Simulation summary

InGaZnO4 quenched into the amorphous state at 3 K ps⁻¹, Ga atom (with a share of the trapped electrons; neighbours O at 1.88, 1.93 and 1.96 Å; nearest metal Zn at 2.66 Å; 1.68 Å from the defect) at an O vacancy (charge 0; the missing O was bonded to 1 Ga and 2 Zn; nearest metals Zn at 1.5 Å, Ga at 1.7 Å, Zn at 1.9 Å, Zn at 3.2 Å and Zn at 3.5 Å) by DFT (r2SCAN) (remark: such values missed their lab check; a learned potential made the glass) -> C_Q (e²qQ/h) of ⁷¹Ga -21.8 MHz, asymmetry parameter η of the electric field gradient tensor 0.52